PET-OMat-S (machine-learned potential) run on tantalum(III) nitride (P63/mmc, #194) finished: formation energy = -1.10 eV/atom; vs experiment: TaN (phase not stated): formation enthalpy -252.4 kJ/mol (298 K)
TPSS run on CsAlBiH (P3m1) finished: formation energy = -0.27 eV/atom
MEAM (force field) run on MnCo intermetallic (Cmcm, #63) finished: volume = 11.5 Å³/atom
SevenNet-0 (machine-learned potential) run on La2Ir2Zn (Immm) finished: shear modulus (Hill average) = 14.58 GPa, Young's modulus (Hill average) = 41.67 GPa, Poisson's ratio (Hill average) = 0.429, longitudinal speed of sound in a polycrystal = 3.305 km/s, transverse speed of sound in a polycrystal = 1.168 km/s, elastic Debye temperature = 139.8 K